SrCa2Ga2 [I4/mmm] / SCAN+rVV10 / electronic density of states near the Fermi level (within about 0.2 eV) 0.793 states/eV per atom
Ba3Al2Sn2 [Immm], (100) surface, 6.9 Å film / GGA-PBEsol / electronic density of states near the Fermi level (within about 0.2 eV) 0.707 states/eV per atom
SrCuP [P-6m2] / GGA-PBEsol / electronic density of states near the Fermi level (within about 0.2 eV) 0.266 states/eV per atom / mean Fermi speed 3.407 10⁵ m/s / Hill shear modulus 48.94 GPa / VRH-averaged elastic modulus E 120.5 GPa / second-order elastic constant C11 165.6 GPa / second-order elastic constant C12 48.65 GPa
Hf4Se [I-42d], (100) surface, 16.5 Å film / GGA-PBEsol / electronic density of states near the Fermi level (within about 0.2 eV) 0.684 states/eV per atom
Au₂In₂Bi [Cmc2₁, orthorhombic] / HISS / electronic density of states near the Fermi level (within about 0.2 eV) 0.271 states/eV per atom
B19 MoRh, (1 0 0) slab, 8.8-Å-thick slab / HSE03 / electronic density of states near the Fermi level (within about 0.2 eV) 0.749 states/eV per atom
YRu₂GeSi [I4mm, tetragonal] / optB88-vdW / electronic density of states near the Fermi level (within about 0.2 eV) 0.500 states/eV per atom
ScPtCu [I4mm, tetragonal], (1 1 0) slab, 9.5-Å-thick slab / GGA-PBEsol / electronic density of states near the Fermi level (within about 0.2 eV) 0.579 states/eV per atom
Ta₂CrS₅Se [Cm, monoclinic], 2D form, 1 ML / r²SCAN+D3(BJ) / electronic density of states near the Fermi level (within about 0.2 eV) 0.365 states/eV per atom / spin polarization P close to the Fermi level -100 % / maximum site-projected spin moment 2.259 μB
PdNiSn₄ [P4/mmm, tetragonal], (1 0 1) slab, 11.0-Å-thick slab / HSE / electronic density of states near the Fermi level (within about 0.2 eV) 0.417 states/eV per atom
Zr₂Mo₃Ge₄ [P2₁/c, monoclinic], (1 0 0) slab, 12.8-Å-thick slab / vdW-DF2 / electronic density of states near the Fermi level (within about 0.2 eV) 0.740 states/eV per atom
AuIn₈Bi₂, (100) slab, roughly 8 angstroms thick, using the ordered phase's crystallographic axes, outermost indium atoms replaced by tin / GGA-PBEsol (remark: doubtful) / electronic density of states near the Fermi level (within about 0.2 eV) 0.704 states/eV per atom
YIr₃ [C2/m, monoclinic], (1 0 0) slab, 8.6-Å-thick slab / r²SCAN+rVV10 / electronic density of states near the Fermi level (within about 0.2 eV) 0.889 states/eV per atom
NiTi [P21/m], (001) surface, 4.6 Å film / HSE12s / electronic density of states near the Fermi level (within about 0.2 eV) 0.514 states/eV per atom
YPd₇Si₂ [I4/mmm, tetragonal], (1 0 0) slab, 4.0-Å-thick slab / HSE / electronic density of states near the Fermi level (within about 0.2 eV) 0.341 states/eV per atom
Pt₃Zn₂ [R3̄m, rhombohedral], (101̄1) slab, 4.8-Å-thick slab / HSE / electronic density of states near the Fermi level (within about 0.2 eV) 0.483 states/eV per atom